DFT results

hydroxylated monoclinic ZrO2(-111), with 4.5 bridging OH per nm², surface Zr atom (bonded to 6 O; 1.4 Å below the adsorbate-free surface's top heavy atom) beside intact adsorbed acetone, coverage 0.75 per nm² / PBEsol ΔSCF on r²SCAN+rVV10 geometries (remark: its lab check passed, but had no case like this; a bond of the surface opens; less sure for a transition metal in a compound) / Zr 3d5/2 CLS relative to the substrate component: 0.35 eV